Sc6O [P-31m, no. 162] / SCAN+rVV10 / volume 21 Å³/atom